formula & system & functional & remark & E − E_Pca2_1 [meV per formula unit] \\
\hline
monoclinic P21/c ZrO$_2$ with 6.25% cation-site Pr doping and 1.56% of O sites vacant for charge compensation & no applied stress, one SQS realization with cell contents Zr$_{30}$Pr$_2$O$_{63}$ & r²SCAN & not checked against measurements & -26.7 \\
antipolar orthorhombic (Pbca) Hf0.5Zr0.5O2 with N on 1.56% of the anion sites and F on 1.56% of the anion sites & no applied stress, one SQS realization with cell contents Hf$_{16}$Zr$_{16}$O$_{62}$NF & HSE06 on r2SCAN+rVV10 geometries & not checked against measurements & -10.0 \\
Pbca HfO$_2$ with 3.12% Sr cation-site substitution, 1.56% compensating O-site vacancies and 3.12% uncompensated O-site vacancies & no applied stress, one SQS realization with cell contents Hf$_{31}$SrO$_{61}$ & r²SCAN & not checked against measurements & -13.2 \\
HfO$_2$ + 3.12 at.% Ba + 6.25 at.% Nb (cation basis), orthorhombic Pbca, antipolar & no applied stress, one SQS realization with cell contents Hf$_{29}$Nb$_2$BaO$_{64}$ & r2SCAN+rVV10 & not checked against measurements & -20.7 \\